Simulation summary

Q: What does DFT-LDA give for ZrSeS (space group #156)?
A: The volume per atom is 22 Å³ per atom.